Within rev-vdW-DF2 on r2SCAN+rVV10 geometries, the reaction Mg-O + H2O → Mg-OH + H-O of one molecule with one Mg-O bond in amorphous MgSiO3 (at one 3.04 Å bond picked as typical, with the attacked Mg bonded to 5 O, and the leaving O to 2 Si at angles of 77° and 149° to the bond) (remark: barely checked against measurements; a learned potential made the glass; other bonds change too; probably about 0.2 eV too low, to judge by coupled cluster on molecules; the search is unsure in glasses with a metal; includes the molecule's move from another atom, where it may react more easily; the attacked bond doesn't fully break) is found to have an activation barrier (from the molecule's lowest state beside the bond) of 1.63 eV.